Computed values

When bulk CaCuO2 (P4/mmm) is measured, the band gap is 1.5 eV. Within PBEsol, the CaCuO₂(110) surface (No. 65) (13.5-Å-thick slab) is found to have a computed band gap of 0.00 eV.
Within HSE06, Eu substituting for Rb (next to 8 Rb and 6 Sb) in Rb5CuSb2 (R-3m) (1 in 20) is found to have a total magnetic moment per cell of 8 μB and a largest local magnetic moment (spin contribution) of 7.095 μB.
The Sn_Ti defect (site 1 of 2) in HfTi₂Cr₂N₅ (No. 160) (1/8 substitution) was studied in PBEsol, where its substitution energy equals 6.99 eV.
Within PBEsol, BaAu₁₁Zn (No. 2) is found to have an electronic DOS in a window of about ±0.4 eV centered on the Fermi energy of 0.281 states/eV per atom.
Within r2SCAN, Hf₄TiW (No. 38) is found to have a ΔE_f of 0.11 eV per atom.
CaZrAsPO₈ (No. 8) was studied in r2SCAN, where its ΔE_f equals -2.73 eV per atom.
Sb substituting for P in Rb2K2HgP2 (R-3m) (1 in 8) was studied in r2SCAN, where its substitution energy equals -0.20 eV.
WMo₃S₇Te (No. 6) was studied in r2SCAN+D3(BJ)-ATM, where its computed largest energy gap near the Fermi level equals 0.656 eV and its computed electronic gap between occupied and empty levels equals 0.656 eV.
Within SG4, the Ba_Sr defect in SrGa₂Te₄ (No. 66) (1/4 substitution) (remark: doubtful: it includes the strain energy of another functional's geometry) is found to have a substitution energy of -0.28 eV.
ScAuGa (P-62m) was studied in PET-OMat-S (machine-learned potential), where its C44 equals 62.67 GPa and its Hill-averaged Poisson ratio equals 0.304.
Cs2RbCrF6 (Fm-3m) was studied in PET-OMat-S (machine-learned potential) (remark: doubtful: the cell and its end members may not have kept one structure), where its energy of mixing ΔE_mix (reference states: Rb₃CrF₆ and Cs₃CrF₆, both in space group Fm3̄m) equals -26.45 meV/atom.
Ba₂FeBiO₆ (No. 225) was studied in HSE06 (remark: not the ground state), where its computed band gap equals 0.00 eV.
Ca₃V₂O₈ (No. 12) was studied in PBEsol, where its directionally averaged hole effective mass (harmonic mean) equals 2.200 m0.
The Zn_Hg defect (site 2 of 2) in CdHg₃Te₄ (No. 115) (1/12 substitution) was studied in r2SCAN+SOC (remark: doubtful: it includes the strain energy of another functional's geometry), where its substitution energy equals -0.57 eV.
the Rb₃As₂(110) surface (No. 15) (6.3-Å-thick slab) was studied in PBEsol, where its computed band gap equals 0.00 eV.
the CrB-type YGe(100) surface (No. 63) (4.2-Å-thick slab) was studied in PBEsol+D3(BJ), where its work function φ equals 3.71 eV.